[HISS] C (space group Fd3̄m, cubic), Au at a substitutional site, N↑ − N↓ equivalent to 1 μB at q = +2 and 2 μB at q = +1 (remark: the spin is unsure): mass-weighted displacement ΔQ between the charge states (+2/+1) = 1.50 amu^½ Å, largest displacement of an atom between the charge states (+2/+1) = 0.09 Å